First-principles data

1. reduced-density amorphous InGaZnO4 (ρ = 5.24 g cm⁻³), O atom (of a hydroxyl; neighbours In at 2.20 Å (which has 6 O), In at 2.22 Å (6 O), In at 2.22 Å (6 O); H at 0.982 Å; 0.98 Å from the defect) at interstitial H (charge +1; as a hydroxyl; nearest metals Zn at 2.4 Å, Zn at 2.4 Å, In at 2.7 Å, In at 2.7 Å and In at 2.7 Å), 1 eV broadening, energy scale calibrated to ZnO's measured peak: r2SCAN with a full core hole (remark: such values missed their lab check; a learned potential made the glass) leading-edge position of the O K-edge XAS at σ_abs = 0.25 Mb 533.40 eV, centre of gravity of the oxygen K-edge X-ray absorption spectrum over 528–548 eV 539.48 eV, O K-edge NEXAFS peak position (1st of 2) 535.3 eV, energy of the 2nd of 2 maxima in the oxygen K-edge X-ray absorption spectrum 539.1 eV